Calculated properties

formula & symmetry & system & functional & remark & result \\
\hline
isolated neutral Rb–Sr diatomic system & - & lowest electronic state found, spin-unrestricted & scalar-relativistic r2SCAN & - & total spin squared ⟨S²⟩ at an interatomic distance of 3.5 Å 0.79; total spin squared ⟨S²⟩ at an interatomic distance of 3.75 Å 0.79; total spin squared ⟨S²⟩ at an interatomic distance of 4 Å 0.79 \\
SiCl4 adsorbed on fluorinated β-Ga2O3(010), with 2.9 terminal F and 8.7 bridging F per nm² & - & coverage 0.73 per nm², reacted: split into SiCl3 (on F) and Cl (on Ga), 1 Si-Cl bond opened & rev-vdW-DF2//r2SCAN+rVV10 & not checked against measurements; the surface is metastable, as it has a lower form; other products may be lower & reactive adsorption energy from the gas (negative if exothermic) -1.21 eV \\
ZnInGaO$_4$ (indium gallium zinc oxide) & R3m & Zr on the Ga site, with the pure elements as reservoirs & rev-vdW-DF2 with HSE06 band edges & not checked against measurements & E$_{form}$ (E$_F$ at midgap) -4.37 eV; q minimizing the formation energy E$_f$(q) at E$_F$ = E$_g$/2 above the VBM 1 e \\
Si dangling bond (backed by two Ge and one O) with added O near the interface of HfO2/SiO2 on Si0.75Ge0.25(001) strained to Si & - & 0.4 Å into the Si0.75Ge0.25 from interface 4, the lower (001) face of Si0.75Ge0.25 against SiO2 & TASK & one site in one model; shallow levels aren't counted; a lower structure may be missing; the passivant also bonds to other atoms; includes a wider rearrangement of the stack & charge state with the lowest formation energy at every Fermi level in the Si$_{0.75}$Ge$_{0.25}$ gap -1 e \\
amorphous oxide of In and Zn in the atomic ratio 1:5 & - & O atom (bonded to 4 Zn at 1.94 to 2.05 Å), defect-free, quenched sample 2 & HSE06 on r2SCAN geometries & such values missed their lab check; a learned potential made the glass; the sign means little, as η is near 1 & ¹⁷O quadrupolar coupling constant C_Q 2.08 MHz \\
bond scission in SiCl$_3$I* yielding SiCl$_3$* + I* on TiSi$_2$(111) (Strukturbericht C54, Si-terminated, 8.8 preadsorbed Si* per nm²) & - & 1.36 nm² cell & rev-vdW-DF2 & this method missed its lab check on clean surfaces' barriers; it binds differently on the clean surface & transition-state energy relative to that on the clean surface, both referenced to the gas phase 0.16 eV \\
a vacancy of O at the 180° domain wall on (21-30) in wurtzite ZnO & - & an IDB* with a kink every 2½ cells, whose step moves those kinks, charge +2, one defect per 89 Å² of wall & r2SCAN on r2SCAN+rVV10 geometries & not checked against measurements; uncorrected for its images' field, which can attract the wall & activation energy of the single wall step that crosses the defect, taken in the easier direction 0.177 eV; barrier to the wall stepping through the defect in the less favourable direction 0.180 eV; ΔE$_{barrier}$ for the DW to pass the defect, overall, easier direction 0.730 eV; highest overall energy barrier for domain-wall motion past the defect in the harder direction 0.805 eV \\
gaseous CH3CH(CH3)CH2CH(CH3)CH3 & - & 10 Pa in 100 Pa of N2 & unimolecular rate theory on ωB97M-V//PBE0-D3(BJ) & this method missed its lab check on main-group rates & log k upper limit (base 10, k in s⁻¹) for total one-step unimolecular decomposition at 100 °C -29.3; log k upper limit (base 10, k in s⁻¹) for total one-step unimolecular decomposition at 200 °C -18.6; log k upper limit (base 10, k in s⁻¹) for total one-step unimolecular decomposition at 300 °C -11.6; log k upper limit (base 10, k in s⁻¹) for total one-step unimolecular decomposition at 400 °C -6.7; lower bound on the temperature at which the total one-step unimolecular decomposition rate reaches 0.01 s⁻¹ 535 °C \\
one Ir atom on a substrate-free 1T-HfS$_2$ single layer with an isolated S vacancy in the upper atomic plane of S & - & where it lands from above & r2SCAN+rVV10 & this method missed its lab check & out-of-plane position relative to the sheet centre plane 1.61 Å \\
amorphous oxide of In and Zn in the atomic ratio 1:1 & - & O atom (bonded to 2 In and 1 Zn; 3.19 Å from the defect) at interstitial H (charge -1; as a hydroxyl; nearest metals Zn at 2.5 Å, In at 2.6 Å, In at 2.7 Å, Zn at 2.8 Å and In at 2.8 Å) & r2SCAN & such values missed their lab check; a learned potential made the glass; it may ionize in a larger cell; metals trap two of the electrons, and in HSE06 such forms are almost never as stable as charge +1; includes a lasting rearrangement of the glass & ¹⁷O quadrupolar coupling constant C_Q 3.69 MHz; asymmetry parameter of the nuclear quadrupole interaction 0.55 \\
gaseous GeF4(NMe3) & - & - & PBE0-D3(BJ) & - & magnitude of the dipole moment 6.91 D; orbital energy of the HOMO -9.29 eV; calculated E$_{LUMO}$ − E$_{HOMO}$ 8.55 eV; E$_{ZPVE}$ 353.2 kJ/mol; absolute entropy at 298 K (standard state) 421 J/(mol K); harmonic wavenumber of the most intense infrared absorption 711 1/cm \\
oxygen vacancy near the a-Al$_2$O$_3$/a-In$_3$GaZn$_2$O$_8$ interface & - & 6.7 Å into the amorphous In3GaZn2O8 from interface 2, total charge +2, reaction: H in the O vacancy + H on a nearby anion → the vacancy + H2 & r2SCAN + harmonic transition-state theory & one path at one site in one model; only H's modes are counted; no tunnelling; not checked against measurements & forward H/D kinetic isotope effect at 125 °C 2.9; forward H/D kinetic isotope effect at 400 °C 2.1 \\
monolayer MoS$_2$ with 0.7 S atoms per nm² each replaced by 2 O & - & 1.40 nm² cell & r2SCAN+rVV10 & from a provisional projection & initial-state average ICOHP of the back bonds to S left unbroken, for surface Mo that gains 1 added O neighbours -3.46 eV; mean ICOHP per intact Mo–S back bond in the modified surface, surface Mo carrying 1 added O -3.48 eV \\
the La adatom on La-terminated C15 Al2La(111) & - & ideal cut & PBEsol & the same calculation in r2SCAN missed its lab check on pure metals' adatoms; another, rearranged cut of this plane is lower; this ideal face wouldn't be stable in equilibrium & migration energy barrier 0.24 eV; E$_f$ + E$_m$, stoichiometric, 300 °C 1.86 eV \\
wurtzite Al$_{0.574}$Sc$_{0.213}$Y$_{0.213}$N, 180° domain wall, (10-10) wall plane & - & the zigzag inversion boundary IDB*, one random arrangement of 216 sites & PBEsol on r2SCAN+rVV10 geometries & not checked against measurements & γ$_{DW}$ 162 mJ/m²; mean DW migration barrier, planar wall, per step 212 mJ/m² \\
non-crystalline In–Ga–Zn oxide with [In]:[Ga]:[Zn] = 3:1:1 & - & O atom (of a hydroxyl; neighbours Zn at 2.07 Å (which has 5 O), Zn at 2.24 Å (4 O), In at 2.27 Å (6 O); H at 0.982 Å; 0.98 Å from the defect) at interstitial H (charge -1; as a hydroxyl; nearest metals Zn at 2.3 Å, Zn at 2.4 Å, Ga at 2.5 Å, Ga at 2.6 Å and In at 2.6 Å) & HSE06 on r2SCAN geometries & such values missed their lab check; a learned potential made the glass; it may ionize in a larger cell; metals trap two of the electrons, and in HSE06 such forms are almost never as stable as charge +1 & ¹⁷O quadrupolar coupling constant C_Q -4.77 MHz; asymmetry parameter of the nuclear quadrupole interaction 0.89 \\